Si(100)-(2×1), with one F on each dimer atom, one impact of a neutral 25 eV Cl atom, incident along the normal, on a line that passes 1.31 Å from Si 2.5 Å below the top and 0.63 Å from Si 3.9 Å below the top, slab at 0 K, depths below the host's highest atom, negative above it by r2SCAN molecular dynamics (remark: one trajectory, not a mean) => gain in potential energy (at 33.2 fs) -0.97 eV, gain in potential energy (at 38.6 fs) 0.10 eV, gain in potential energy (at 62.6 fs) 10.99 eV, gain in potential energy (at 125.6 fs) 16.24 eV, gain in potential energy (at 237.1 fs) 10.17 eV, gain in potential energy (at 343.9 fs) 10.04 eV
Cl-modified GaAs(110) (3.0 Cl nm⁻² added to the bare surface), recoil ejection of GaCl from the surface, collective outward surface-normal recoil of 5.882 eV on GaCl with its co-shared ligands, 3 Ga-As and 1 Cl-Ga substrate bonds, Ga 1.91 Å below the highest atom, 1.35 nm² cell, 0 K, one trajectory by r2SCAN molecular dynamics => gain in potential energy (at 16.54 fs) 1.01 eV, gain in potential energy (at 35.43 fs) 2.29 eV, gain in potential energy (at 59.98 fs) 2.81 eV, gain in potential energy (at 88.41 fs) 3.27 eV, gain in potential energy (at 125.55 fs) 3.72 eV, gain in potential energy (at 172.67 fs) 4.18 eV
Si0.5Ge0.5(100)-(2×1), with one H on each dimer atom, then modified (added O: 6.5 per nm²), recoil ejection of SiHO2 from the surface, kick along the outward normal to the group SiHO2 as a whole with ligands that it shared with its neighbours, which has 1 Si-O, 1 O-Ge and 1 O-Si bonds to the surface and whose Si lies 1.21 Å below the highest atom, 1.22 nm² cell at 0 K, one trajectory after a recoil of 16.16 eV by r2SCAN molecular dynamics => gain in potential energy (at 7.74 fs) 3.16 eV, gain in potential energy (at 16.42 fs) 6.53 eV, gain in potential energy (at 26.92 fs) 8.21 eV, gain in potential energy (at 38.92 fs) 9.71 eV, gain in potential energy (at 52.79 fs) 10.35 eV, gain in potential energy (at 68.34 fs) 10.26 eV
clean α-quartz SiO$_2$(0001) closed with siloxane bridges, one impact of a neutral 25 eV Kr atom, incident along the normal, aimed at a point 0.1 Å from the highest Si atom, on a line that passes 1.57 Å from O at the top and 1.51 Å from O 0.1 Å below the top, slab at 0 K, depths below the host's highest atom, negative above it by r2SCAN molecular dynamics (remark: one trajectory, not a mean) => gain in potential energy (at 106.8 fs) 14.09 eV, gain in potential energy (at 147.7 fs) 13.28 eV, gain in potential energy (at 187.7 fs) 11.17 eV, gain in potential energy (at 523 fs) 4.86 eV
bare α-Al$_2$O$_3$(0001), recoil ejection of O from the surface, cell 1.37 nm², 0 K, O lying 0.14 Å below the highest atom (3 O-Al bonds to the surface) recoiling with 15.08 eV at 50° from the outward normal, azimuth random and open, single trajectory by r2SCAN molecular dynamics => gain in potential energy (at 6.21 fs) 2.57 eV, gain in potential energy (at 12.51 fs) 5.78 eV, gain in potential energy (at 19.26 fs) 7.84 eV, gain in potential energy (at 26.87 fs) 8.60 eV, gain in potential energy (at 35.14 fs) 9.17 eV, gain in potential energy (at 42.84 fs) 9.55 eV
initially clean Mo(100) with 1.3 N atoms added per nm², recoil ejection of MoN from the surface, outward-normal kick to the whole MoN group incl. shared ligands, 9 Mo-Mo and 4 N-Mo bonds to the surface, Mo 0.60 Å below the highest atom, 0.79 nm² cell, 0 K, single trajectory at 8.047 eV recoil by r2SCAN molecular dynamics => gain in potential energy (at 15.04 fs) 1.51 eV, gain in potential energy (at 30.85 fs) 2.63 eV, gain in potential energy (at 53.29 fs) 3.78 eV, gain in potential energy (at 75.75 fs) 4.69 eV, gain in potential energy (at 101.01 fs) 6.09 eV, gain in potential energy (at 145.92 fs) 6.19 eV
rearranged form of bare monoclinic HfO2(001), then modified (O replaced by 2 Br: 2.8 per nm²), recoil ejection of HfBr2 from the surface, kick along the outward normal to the group HfBr2 as a whole with ligands that it shared with its neighbours, which has 3 Hf-O and 2 Br-Hf bonds to the surface and whose Hf lies 2.47 Å below the highest atom, 1.06 nm² cell at 0 K, one trajectory after a recoil of 11.77 eV by r2SCAN molecular dynamics (remark: may be off, as the trajectory didn't conserve energy well) => gain in potential energy (at 20.04 fs) 1.36 eV, gain in potential energy (at 44.04 fs) 3.76 eV, gain in potential energy (at 71.04 fs) 5.33 eV, gain in potential energy (at 104.04 fs) 6.47 eV, gain in potential energy (at 146.04 fs) 7.73 eV, gain in potential energy (at 203.04 fs) 7.84 eV
initially bare Ge(100), with buckled dimers (p(2×2)), then modified (added HCl: 0.8 per nm²), recoil ejection of GeCl from the surface, kick along the outward normal to the group GeCl as a whole, which has 3 Ge-Ge bonds to the surface and whose Ge lies 2.04 Å below the highest atom, 1.28 nm² cell at 0 K, one trajectory after a recoil of 6.716 eV by r2SCAN molecular dynamics => gain in potential energy (at 165.79 fs) 4.93 eV, gain in potential energy (at 209.79 fs) 5.22 eV, gain in potential energy (at 260.39 fs) 5.37 eV
initially bare TiN(100), after 5.6 exchanges per nm² of N for O, one impact of a neutral 25 eV Ar atom, perpendicular impact aimed 1.02 Å off the topmost O and 1.35 Å off Ti 0.2 Å under the top, slab held at 0 K, depths counted downward from the highest host atom, negative above it by r2SCAN molecular dynamics (remark: one trajectory, not a mean) => gain in potential energy (at 241.5 fs) 7.92 eV
initially clean Al(110) with 13.3 Cl atoms added per nm², recoil ejection of AlCl from the surface, kick along the outward normal to the group fragment of 1 Al and 1 Cl as a whole with ligands that it shared with its neighbours, which has 6 Al-Al and 1 Cl-Al bonds to the surface and whose Al lies 5.69 Å below the highest atom, 0.90 nm² cell at 0 K, one trajectory after a recoil of 6.039 eV by r2SCAN molecular dynamics (remark: may be off, as the trajectory didn't conserve energy well) => gain in potential energy (at 202.88 fs) 3.55 eV, gain in potential energy (at 245.74 fs) 4.19 eV, gain in potential energy (at 311.96 fs) 4.31 eV, gain in potential energy (at 397.67 fs) 3.89 eV, gain in potential energy (at 471.69 fs) 3.93 eV, gain in potential energy (at 534.02 fs) 4.06 eV
amorphous Si2N2O with 1.7 NH2, 3.4 OH and 3.4 NH per nm², recoil ejection of Si(NH2) from the surface, kick along the outward normal to the group Si(NH2) as a whole, which has 2 Si-O and 1 Si-N bonds to the surface and whose Si lies 2.33 Å below the highest atom, 1.18 nm² cell at 0 K, one trajectory after a recoil of 21.56 eV by r2SCAN molecular dynamics (remark: a learned potential made the glass) => gain in potential energy (at 65.23 fs) 15.81 eV, gain in potential energy (at 80.94 fs) 16.49 eV, gain in potential energy (at 97.44 fs) 14.62 eV
initially clean Cu(111) with 1.5 O atoms added per nm², recoil ejection of Cu from the surface, kick along the outward normal to Cu, 9 Cu-Cu and 1 Cu-O bonds to the surface, 1.09 Å below the highest atom, 0.66 nm² cell at 0 K, one trajectory at 6.243 eV recoil by r2SCAN molecular dynamics => gain in potential energy (at 13.57 fs) 0.47 eV, gain in potential energy (at 24.73 fs) 0.70 eV, gain in potential energy (at 38.92 fs) 1.74 eV, gain in potential energy (at 54.69 fs) 2.78 eV, gain in potential energy (at 69.46 fs) 3.51 eV, gain in potential energy (at 90.45 fs) 4.20 eV
structurally rearranged model of a-Si$_3$N$_4$ with F and NH species, one impact of a neutral 25 eV He atom, straight down the normal, aimed 1.77 Å off the H atom sitting 0.7 Å above the top and 1.30 Å off the N atom at the top, slab at 0 K, depth measured downward from the host's highest atom, negative above by r2SCAN molecular dynamics (remark: one trajectory, not a mean; a learned potential made the glass) => gain in potential energy (at 0.4 fs) 0.01 eV, gain in potential energy (at 2.2 fs) 0.06 eV, gain in potential energy (at 4.1 fs) 0.46 eV, gain in potential energy (at 6 fs) 2.16 eV, gain in potential energy (at 8.1 fs) 5.40 eV, gain in potential energy (at 10.3 fs) 9.68 eV
hexagonal (wurtzite) ZnO(10$\bar{1}$0), starting from the bare surface, with 2 F in place of O at 4.5 per nm², recoil ejection of ZnF from the surface, outward-normal kick to the whole ZnF group incl. shared ligands, 1 Zn-O, 4 Zn-F and 1 F-Zn bonds to the surface, Zn 0.88 Å below the highest atom, 1.34 nm² cell, 0 K, one trajectory, 7.219 eV recoil by r2SCAN molecular dynamics (remark: may be off, as the trajectory didn't conserve energy well) => gain in potential energy (at 129.2 fs) 3.98 eV, gain in potential energy (at 164.12 fs) 4.56 eV, gain in potential energy (at 199.18 fs) 5.46 eV, gain in potential energy (at 235.18 fs) 5.47 eV
monolayer MoS$_2$ containing Cl_S substitutional defects at 8.6 nm⁻², recoil ejection of MoCl from the surface, outward-normal kick to the whole MoCl group incl. shared ligands, 3 Mo-S, 2 Mo-Cl and 2 Cl-Mo bonds to the surface, Mo 1.97 Å below the highest atom, 1.40 nm² cell, 0 K, one trajectory, 12.84 eV recoil by r2SCAN molecular dynamics => gain in potential energy (at 147.56 fs) 9.04 eV, gain in potential energy (at 177.28 fs) 9.67 eV, gain in potential energy (at 219.75 fs) 9.11 eV, gain in potential energy (at 270.71 fs) 8.94 eV, gain in potential energy (at 314.7 fs) 9.59 eV, gain in potential energy (at 369.91 fs) 9.90 eV